With rev-vdW-DF2//r²SCAN+rVV10, we obtain for the reaction RuEt(CO)2* + H2 → RuH(CO)2* + C2H6 on amorphous Al2O3 with 7.2 OH per nm², carrying the product of O-H* + RuCpEt(CO)2 → O-RuEt(CO)2* + CpH (surface cell area 1.11 nm²) (remark: not checked against measurements; a higher saddle may lie on the way; one patch of a glass that a learned potential made; the precursor's own reaction is doubtful; the slab has a lower form) an activation barrier relative to the adsorbed state of 0.65 eV and an ETS relative to the separated reactants of 0.59 eV. Calculations on the reaction O-H* + MoO2Cl2 → O-MoO2Cl* + HCl at a full inhibitor layer of pyridine (bound by pyridine → C5H4N* + H*; 2.0 per nm²), less one molecule per cell, on amorphous MoO3, OH coverage 4.1 nm⁻² (native MoOx model) (surface cell area 1.46 nm²) with r²SCAN+rVV10 (remark: not checked against measurements; a lower path may exist; from a constrained structure, not a true saddle; its electronic state is in doubt; one patch of a glass that a learned potential made; the constraint may raise the top) yield an activation barrier relative to the adsorbed state of 1.14 eV. Calculations on the reaction Ru(tmm)(CO)3 → C7H5O3Ru* + H* (by C-H scission; Ru(tmm)(CO)3 = tricarbonyl(trimethylenemethane)ruthenium) on TiC (100), bare (surface cell area 1.21 nm²) with RPBE//r²SCAN+rVV10 (remark: r2SCAN+rVV10 missed its lab check on barriers; a lower, reacted state exists) yield an activation barrier relative to the adsorbed state of 1.80 eV. Calculations on the reaction O-H* + MoCl5 → O-MoCl4* + HCl on hydroxylated rutile SnO2(110) (4.7 terminal and 4.7 bridging OH per nm²) (surface cell area 1.29 nm²) with rev-vdW-DF2//r²SCAN+rVV10 (remark: r2SCAN+rVV10 missed its lab check on barriers; includes a surface proton's move; other bonds change too; sensitive to the slab's thickness; the saddle may be that of another motion) yield an activation barrier relative to the adsorbed state of 0.77 eV. Calculations on the reaction C3H4F3S* → C3H4F3* + S* at a full inhibitor layer of CF3C2H4SH (bound by CF3C2H4SH → C3H4SF3* + ½ H2; 6.1 per nm²) on clean tungsten (110) surface (surface cell area 1.48 nm²) with RPBE//r²SCAN+rVV10 (remark: r2SCAN+rVV10 missed its lab check on layers' densities and losses; the top and products are at different molecules of the layer) yield a kinetic barrier of 0.66 eV. Calculations on the reaction C4H9O3P* + H* + H2O → BuPO3H2 + OH* at a full inhibitor layer of butylphosphonic acid (bound by BuPO3H2 → PC4H10O3* + H*; 2.8 per nm²) on model of the native oxide film on cobalt, wurtzite CoO(0001) with bridging OH at a surface density of 5.7 nm⁻² (surface cell area 1.40 nm²) with HSE06-D3(BJ)//r²SCAN+rVV10 (remark: r2SCAN+rVV10 missed its lab check on layers' densities and losses; a higher saddle may lie on the way; an unconfirmed saddle; includes a rearrangement of the surface) yield an activation barrier relative to the adsorbed state of 1.22 eV. With r²SCAN+rVV10, we obtain for the reaction MoCl5 → MoCl4(Cl)* + Cl* (in which the surface's Si-Cl bond parts, with what it took from the surface in brackets) on α-cristobalite SiO2(101) surface with 4.9 Cl atoms per nm² (surface cell area 1.63 nm²) (remark: this method missed its lab check on barriers) an activation barrier relative to the adsorbed state of 1.39 eV and an ETS relative to the separated reactants of 1.00 eV. With optB88-vdW//r²SCAN+rVV10, we obtain for the reaction MoO2Cl2 → MoOCl2* + O* on Cu(100) with a c(2×2) Cl overlayer at half-monolayer coverage in fourfold hollows (surface cell area 1.01 nm²) (remark: r2SCAN+rVV10 missed its lab check on barriers) an activation barrier relative to the adsorbed state of 2.12 eV and an ETS relative to the separated reactants of 1.64 eV. Calculations on the reaction C5H7O2* + H2 → Hacac + H* at a full inhibitor layer of acetylacetone (enol) (bound by Hacac + OH* → C5H7O2* + H2O; 2.5 per nm²) on model Ru native oxide: disordered RuO2 overlayer on Ru(0001), 3.8 OH per nm² (surface cell area 1.57 nm²) with rev-vdW-DF2//r²SCAN+rVV10 (remark: r2SCAN+rVV10 missed its lab check on layers' densities and losses; its electronic state is in doubt; one patch of a glass that a learned potential made) yield an activation barrier relative to the adsorbed state of 1.31 eV, an ETS relative to the separated reactants of 1.21 eV, a reaction energy to the adsorbed products, relative to the separated reactants of 0.30 eV, a ΔE_rxn (separated reactants → separated products) of 1.62 eV, a reaction energy including product desorption, relative to the separated reactants, with the surface annealed of 1.02 eV and a desorption energy E_des of the gas-phase product of 1.31 eV. Calculations on the reaction O-H* + Hf(OiPr)4 → O-Hf(OiPr)3* + iPrOH (Hf(OiPr)4 = tetraisopropoxohafnium) on O-covered TiN(111) (1 ML O in the sites the next N layer would occupy), 1/3 of the O carrying H (surface cell area 1.62 nm²) with optB88-vdW//r²SCAN+rVV10 (remark: r2SCAN+rVV10 missed its lab check on barriers; a lower path may exist) yield an activation barrier relative to the adsorbed state of 0.12 eV and an ETS relative to the separated reactants of -2.84 eV. Calculations on the reaction Ge-H* + SiCl4 → Ge-Cl* + SiHCl3 on hydrogen-passivated Si0.5Ge0.5(100)-(2×1) surface with a single H on every dimer atom (surface cell area 1.22 nm²) with r²SCAN+rVV10 (remark: this method missed its lab check on barriers; one random arrangement of the alloy) yield an activation barrier relative to the adsorbed state of 1.55 eV and an ETS relative to the separated reactants of 1.23 eV. With r²SCAN+rVV10, we obtain for the reaction Si-H* + Si3H8 → Si-SiH3* + SiH3(SiH3) on H-passivated Si(110) with a single H bonded to every outermost Si atom (surface cell area 1.25 nm²) (remark: this method missed its lab check on barriers) an activation barrier relative to the adsorbed state of 2.35 eV and an ETS relative to the separated reactants of 2.02 eV. Calculations on the reaction BuSH → SH* + C4H9* (BuSH = butanethiol) on bare cubic TaN(100), distorted (1.54 nm² cell) with r²SCAN+rVV10 (remark: this method missed its lab check on barriers; a structure isn't fully relaxed; its electronic state is in doubt; the ideal slab's distortion is peculiar to this cell) yield an activation barrier relative to the adsorbed state of 0.79 eV and an ETS relative to the separated reactants of -0.58 eV. Calculations on the reaction Ru(dmbd)(CO)3 → Ru(dmbd)(CO)2* + CO (Ru(dmbd)(CO)3 = tricarbonyl(2,3-dimethylbutadiene)ruthenium) on a-HfO2 surface covered with fluorine at 6.7 atoms/nm² (surface cell area 1.19 nm²) with rev-vdW-DF2//r²SCAN+rVV10 (remark: r2SCAN+rVV10 missed its lab check on barriers; one patch of a glass that a learned potential made; the slab has a lower form) yield an activation barrier relative to the adsorbed state of 1.32 eV and an ETS relative to the separated reactants of 0.41 eV. Calculations on the reaction MoO2(acac)* + H2 → MoHO2* + Hacac on hydroxylated monoclinic ZrO2(-111), with 4.5 bridging OH per nm², carrying the product of O-H* + MoO2(acac)2 → O-MoO2(acac)* + Hacac (surface cell area 1.33 nm²) with optB88-vdW//r²SCAN+rVV10 (remark: not checked against measurements) yield an activation barrier relative to the adsorbed state of 1.50 eV, an ETS relative to the separated reactants of 1.32 eV, a reaction energy to the adsorbed products, relative to the separated reactants of 0.74 eV, a ΔE_rxn (separated reactants → separated products) of 1.60 eV and a desorption energy E_des of the gas-phase product of 0.86 eV. Calculations on the reaction O-H* + MoCp2H2 → O-MoH(C5H5)2* + H2 (MoCp2H2 = bis(cyclopentadienyl)dihydridomolybdenum) on non-crystalline Ta2O5 with 4.7 surface OH groups per square nanometer (surface cell area 1.27 nm²) with optB88-vdW//r²SCAN+rVV10 (remark: r2SCAN+rVV10 missed its lab check on barriers; a lower path may exist; a structure isn't fully relaxed; one patch of a glass that a learned potential made; the slab has a lower form) yield an activation barrier relative to the adsorbed state of 1.35 eV and an ETS relative to the separated reactants of -0.11 eV. Calculations on the reaction O-H* + HfCp(NMe2)3 → O-Hf(NMe2)3* + CpH (HfCp(NMe2)3 = (cyclopentadienyl)tris(dimethylamido)hafnium) on non-crystalline InGaZnO4 with 6.9 surface OH groups per square nanometer (surface cell area 1.16 nm²) with HSE06-D3(BJ)//r²SCAN+rVV10 (remark: r2SCAN+rVV10 missed its lab check on barriers; a higher saddle may lie on the way; crowded by its periodic images; one patch of a glass that a learned potential made; the slab has a lower form) yield an activation barrier relative to the adsorbed state of 1.07 eV and an ETS relative to the separated reactants of -1.40 eV. Calculations on the reaction MoF6 → MoF5* + F* on (0001) facet of hexagonal La2O3 bearing 10.0 hydroxyl (OH) groups per square nanometer (surface cell area 1.20 nm²) with rev-vdW-DF2//r²SCAN+rVV10 (remark: r2SCAN+rVV10 missed its lab check on barriers; includes a surface proton's move; other bonds change too; the slab has a lower form; the surface has many forms, and lower ones may exist) yield an activation barrier relative to the adsorbed state of 0.78 eV. Calculations on the reaction [C5H14NSi]* + HfCp(NMe2)3 → NMe2* + [C5H14NSi]Hf(C5H5)(NMe2)2* (HfCp(NMe2)3 = (cyclopentadienyl)tris(dimethylamido)hafnium) at a full inhibitor layer of (dimethylamino)trimethylsilane (bound by SiMe3(NMe2) → SiC5H14N* + ½ H2; 1.9 per nm²) on clean ruthenium (0001) surface (surface cell area 1.57 nm²) with rev-vdW-DF2//r²SCAN+rVV10 (remark: not checked against measurements; from a constrained structure, not a true saddle) yield an activation barrier relative to the adsorbed state of 3.35 eV. With rev-vdW-DF2//r²SCAN+rVV10, we obtain for the reaction Hf(NMe2)4 → Hf(NMe2)3* + NMe2* (Hf(NMe2)4 = tetrakis(dimethylamido)hafnium) at a full inhibitor layer of butanethiol (bound by BuSH → C4H9S* + H*; 4.4 per nm²) on bare NiSi(010) surface, indexed in Pnma with b as the shortest axis (surface cell area 1.13 nm²) (remark: not checked against measurements; crowded by its periodic images; from a constrained structure, not a true saddle; the slab has a lower form) an activation barrier relative to the adsorbed state of 4.71 eV. Calculations on the reaction N-H* + Ru(PhEt)(Et-chd) → N-Ru(Et-chd)(PhEt·H)* (Ru(PhEt)(Et-chd) = (1-ethyl-1,4-cyclohexadiene)(ethylbenzene)ruthenium) on amorphous Si3N4 with F and NH surface densities of 4.3 and 4.3 nm⁻², respectively (surface cell area 1.16 nm²) with optB88-vdW//r²SCAN+rVV10 (remark: r2SCAN+rVV10 missed its lab check on barriers; a higher saddle may lie on the way; a lower path may exist; crowded by its periodic images; its edge-sharing tetrahedra may be unusually reactive; one patch of a glass that a learned potential made; the slab has a lower form) yield an activation barrier relative to the adsorbed state of 2.23 eV. With r²SCAN+rVV10, we obtain for the reaction Ru(EtCp)(NC4H4) → C11H12NRu* + H* (by C-H scission; Ru(EtCp)(NC4H4) = (ethylcyclopentadienyl)(pyrrolyl)ruthenium) on clean platinum (111) surface (surface cell area 1.07 nm²) (remark: this method missed its lab check on barriers; a lower, reacted state exists; its electronic state is in doubt) an activation barrier relative to the adsorbed state of 0.01 eV. Calculations on the reaction Mo(PhEt)2 → C16H19Mo* + H* (by C-H scission; Mo(PhEt)2 = bis(ethylbenzene)molybdenum) on clean cobalt (0001) surface (surface cell area 1.47 nm²) with rev-vdW-DF2//r²SCAN+rVV10 (remark: r2SCAN+rVV10 missed its lab check on barriers; a higher saddle may lie on the way; a lower path may exist; the adsorbed molecule has a nearly broken bond) yield an activation barrier relative to the adsorbed state of 0.46 eV. Calculations on the reaction Ge-H* + AsH3 → Ge-AsH2* + H2 on germanium (100) surface, 2×1 dimer reconstruction, with one hydrogen atom on each dimer atom (surface cell area 1.28 nm²) with optB88-vdW//r²SCAN+rVV10 (remark: r2SCAN+rVV10 missed its lab check on barriers; a lower path may exist) yield an activation barrier relative to the adsorbed state of 1.64 eV and an ETS relative to the separated reactants of 1.38 eV.